Calculated properties

crystal & symmetry & system & theory & remark & result \\
\hline
TiSiO₄ & P6₃mc, no. 186 & - & GGA-PBEsol & - & heat of formation -3.0 eV per atom \\
Ti₃PN(110) surface & Cmcm, no. 63 & 6.0 Å slab & r²SCAN & - & DOS within ~0.2 eV of EF 0.826 states/eV per atom \\
HfTi₂V₂N₅(110) surface & I4/mmm, no. 139 & 8.5 Å slab & r²SCAN & - & electron work function 2.8 eV \\
TaMo₂B₂ & P4/mbm, no. 127 & - & r²SCAN & - & unit-cell edge length a 6.091 Å; lattice parameter c 3.174 Å; calculated density 11.13 g/cm3; mean nearest-neighbor separation 2.208 Å; average nearest-neighbor distance for boron atoms 1.905 Å \\
BeAg₂SiSe₄ & I-4, no. 82 & - & PET-OMat-S (machine-learned potential) & - & heat of formation -0.4 eV per atom \\
Ti₃Au₄(100) surface & I4/mmm, no. 139 & 6.7 Å slab & r²SCAN & doubtful & electron work function 4.0 eV \\
SrMg₂Sn₂ & P4/nmm, no. 129 & - & r2SCAN+rVV10 & - & average volume per atom 28 Å³ per atom \\
Hf₃Pb & Pm-3m, no. 221 & - & r²SCAN & - & unit-cell edge length a 4.456 Å; calculated density 13.94 g/cm3; mean nearest-neighbor separation 3.151 Å; mean nearest-neighbour (NN) distance of hafnium for a coordination number of 12 3.151 Å \\
VMnRuZn & F-43m, no. 216 & - & r²SCAN & doubtful & unit-cell edge length a 5.978 Å; calculated density 8.468 g/cm3; mean nearest-neighbor separation 2.588 Å; minimum interatomic distance 2.588 Å \\
Y4N3 & I4/mmm & - & HSE & - & DOS within ~0.2 eV of EF 0.251 states/eV per atom \\
La₅Si₂Te & Fmmm, no. 69 & neutral lanthanum-site vacancy (site 2 of 3), 32-atom supercell, referenced to the pure elements & PBEsol+D3(BJ) & doubtful: it includes the strain energy of another functional's geometry & defect formation enthalpy ΔHf 2.1 eV \\
MgPt₅Ag₂(100) surface & I4/mmm, no. 139 & 3.9 Å slab & r²SCAN & - & electron work function 4.9 eV \\
La3ScO & R-3m & N substituting for O, 1 in 7 & r²SCAN & - & DOS within ~0.4 eV of EF 0.958 states/eV per atom \\
CaCoNiGe₂ & I-4m2, no. 119 & - & r2SCAN+rVV10 & doubtful: it includes the strain energy of another functional's geometry & heat of formation -0.5 eV per atom \\
SrO₂(100) surface & Immm, no. 71 & 10.5 Å slab & GGA-PBEsol & - & electron affinity χ 1.6 eV \\
Ba₂Ca₂SbBiS & I4mm, no. 107 & sulfur-site nitrogen, 1/5 substitution & SevenNet-l3i5 (machine-learned potential) & - & energy of substitution 1.6 eV \\